Calculated properties

crystal; symmetry; system; method; remark; result
B2 LaZn; -; Cu_Zn defect, site fraction 1/16; PET-OMAD-S (machine-learned potential); -; substitution energy 0.28 eV
EuAl₄; I4/mmm; -; LDA; doubtful; "density of states within about 0.2 eV of the Fermi level 0.402 states/eV per atom; spin polarisation near the Fermi level 28.06 %"